Simulation summary

Compound & System & Functional & Remark & Defect transition level (0/-1) above E$_{V}$ of Si$_{0.75}$Ge$_{0.25}$ [eV] \\
\hline
N on Si's site with added H near the interface of SiO2 on Si0.75Ge0.25(001) strained to Si & 3.8 Å deep in Si$_{0.75}$Ge$_{0.25}$, measured from interface 1 & TASK & one site in one model; one charge is only metastable; the passivant doesn't stay bonded at the defect; the same calculation in HSE06 missed its lab check & 0.96 \\